How well do first-principles methods describe SmSeF (P4/nmm)?

Lattice constant c. In the lab it is 7.1 Å (PbFCl type). Calculations give 7.117 Å with DFT (PBEsol).

Lattice constant a. Experiment gives 3.97 Å (PbFCl type). Calculations give 3.946 Å with DFT (PBEsol).